According to DFT-r2SCAN, Bi2TeO6 (Cmce) has a m_e* along a of 0.49 m_0, a m_e* along c of 0.52 m_0 and an electron effective mass m_e* along the b direction of 0.53 m_0.
At the r2SCAN+rVV10 level, AuIn2Te (Pmn21) shows a CIE L* of 81, a CIE a* of -3, a CIELAB yellow-blue coordinate b* of 1 and a CIELAB chroma C* of 3.
According to DFT-r2SCAN, BaPdZn (#198) has a reflectance trough wavelength of 400 nm and a reflectance at the dip of 41 %.
At the DFT-r2SCAN level, TiRhAs (#216) shows an E_form of -1.01 eV atom⁻¹.
At the DFT-r2SCAN level, Sc2CoPtGa4 (#38) shows an E_form of -0.71 eV atom⁻¹.
At the DFT-r2SCAN level, K3Na2RhF9 (#12) shows a ΔE to next VB (same spin) of 0.00 eV.
According to r2SCAN shifted to the HSE06 gap, CsCuCdF6 (Imma) has a long-wavelength index of refraction of 1.65, an ε_inf of 2.73, a refractive index n (λ = 589 nm) of 1.71, a long-wavelength refractive-index anisotropy of 0.099, an optical birefringence at 589 nm of 0.141 and an Abbe's number of 13.
At the DFT-HSE06 level, C15H13NO5 (#1) shows a computed minimum direct energy gap of 3.22 eV and a computed SOC-corrected band gap of 3.22 eV.
According to DFT-r2SCAN, Sr4PdAg2 (C2/m) has a bare conduction-electron plasma energy E_p of 3.00 eV, a lowest unscreened intraband plasma energy over electric-field directions of 2.57 eV, a position of the lowest plasmon resonance of 6.30 eV, a −ε_1/ε_2 at 633 nm of 0.83, a total solar absorptance of an opaque surface of 37 % and a visible light transmittance of a 10 nm film of 48 %.
At the DFT-r2SCAN level, LaCuZnGe2 (#119) shows a CIE L* of 77, a CIE a* of 0.00, a CIELAB yellow-blue coordinate b* of -2 and a CIELAB chroma C* of 2.
According to DFT-r2SCAN, SrIrF6 (#225) has an E above hull of 47 meV/atom, a crystal binding energy relative to isolated atoms of 4.41 eV atom⁻¹, a ρ of 4.00 g/cm³ and a ΔH_f (incl. SOC) of -2.666 eV atom⁻¹.
At the r2SCAN+U level, ZnMnSn2O6 (R3) shows a V_zz(Zn) of 3.08 ×10²¹ V/m², an asymmetry parameter of the electric field gradient at Zn of 0.00, an unsigned quadrupole coupling constant (QCC) of Zn of 9.08 MHz, a highest zero-field quadrupole resonance frequency of the Zn nuclei of 2.72 MHz, a V_zz(Mn) of 2.91 ×10²¹ V/m² and an asymmetry parameter of the electric field gradient at Mn of 0.00.